Calculated properties

Formula & Symmetry & System & Functional & Remark & Substitution energy E$_{sub}$ [eV] \\
\hline
K2Cu3Ge5O14 & P-1 & Pb substituting for Ge (site 3 of 3), 1 in 5 & PBEsol+D3(BJ) & doubtful: it includes the strain energy of another functional's geometry & 3.53 \\